Calculated properties

r2SCAN+D3(BJ) gives Ta2VSi2Ge (Cmmm) an electronic DOS in a window of about ±0.2 eV centered on the Fermi energy of 0.484 states/eV per atom.
r2SCAN+D4 predicts that rhombohedral Cu3AsSeS3 (R3m, no. 160) has a heat of formation of -0.28 eV atom⁻¹.
PET-MAD-S 1.6 (machine-learned potential) predicts that Au2Mg3 (R-3m) has a heat of formation of -0.29 eV atom⁻¹.
revTPSS gives cubic magnesium scandium oxide MgSc3O (Pm-3m, no. 221) (+4.5% shear deformation between [110] and [001]) an electronic DOS in a window of about ±0.2 eV centered on the Fermi energy of 0.549 states/eV per atom, a strain energy per atom of 8.603 meV atom⁻¹ and a shear stress of 3.430 GPa.
HSE gives HfZrMoN3 (P-6m2) a calculated VBM–CBM gap of 0.00 eV.
HSEsol+SOC predicts that chalcopyrite AuInS2 has a calculated VBM–CBM gap of 0.17 eV.
r²SCAN predicts that BaCuAs2 (Cmcm) has a volume of 22.8 Å³/atom.
r²SCAN predicts that rhombohedral potassium calcium indium bromide KCa2InBr6 (R3, no. 146) (keeping the KSr2InBr6 lattice) has a lowest zone-centre optic mode frequency (negative when imaginary) of 28.06 1/cm, an average electronic part of the relative permittivity of 2.950, an orientationally averaged refractive index in the long-wavelength limit of 1.717 and a refractive index difference n_e − n_o of -0.014.